First-principles data

adsorbed NH2 on bare Cu(110), coverage 0.93 per nm², intact
functional: vdW-DF2
d_min(N_ads-Cu_surf): 2.00 Å